Simulation summary

A Ga atom (bonded to 4 O; to 5 O without the defect; 2.13 Å from the defect) at an O vacancy holding one H (charge +1; as H on metal; the missing O was bonded to 2 Ga and 1 Zn; nearest metals Ga at 1.7 Å, Zn at 1.8 Å, Ga at 2.1 Å, Zn at 3.6 Å and In at 3.6 Å) in amorphous InGaZnO₄ quenched at 3 K/ps was studied in HSE06 on r2SCAN geometries (remark: such values missed their lab check; a learned potential made the glass; includes a lasting rearrangement of the glass), where its quadrupole coupling C_Q of ⁷¹Ga equals -22.3 MHz.